Calculated properties

GaN, substitutional beryllium on the gallium site next to substitutional calcium on the gallium site, charge -1, spin 1/2, about C1 symmetry, nucleus: Ga with 4 N at 1.94 to 1.96 Å, 4.46 Å from the atom with the most spin / PBEsol on HSE06 geometries (remark: the sign means little, as η is near 1) / quadrupole coupling eQVzz/h of ⁶⁹Ga: -2.93 MHz
Si(111), with one H on each top Si atom, etch step (*Si)3Si(OCH3) + H2O(g) → (*Si)2Si(OCH3)(OH) + *SiH (H2O breaking the Si-Si back bond), 1.15 nm² cell / transition-state theory on RPBE//r2SCAN+rVV10 (remark: r2SCAN+rVV10 missed its lab check on barriers) / log10 of the rate of crossing the barrier in s⁻¹ (from the gas at 1 Torr, per free site, 25 °C): -32.4 / log10 of the rate of crossing the barrier in s⁻¹ (from the gas at 1 Torr, per free site, 250 °C): -17.4 / log10 of the rate of crossing the barrier in s⁻¹ (from the gas at 1 Torr, per free site, 600 °C): -9.3